Calculated properties

When one CO molecule in densified a-SiO₂ is calculated with transition-state theory on r²SCAN+rVV10 (remark: not checked against measurements; the glass is a bond-switching model; uncertain by an order of magnitude or more; a real film may be far more permeable), the log10 permeability in mol/(m s Pa) at 25 °C (dilute-gas limit, median of 5 cells) is -48.0, the log10 permeability in mol/(m s Pa) at 200 °C (dilute-gas limit, median of 5 cells) is -36.2, the log10 permeability in mol/(m s Pa) at 400 °C (dilute-gas limit, median of 5 cells) is -30.1 and the log10 permeability in mol/(m s Pa) at 900 °C (dilute-gas limit, median of 5 cells) is -23.9.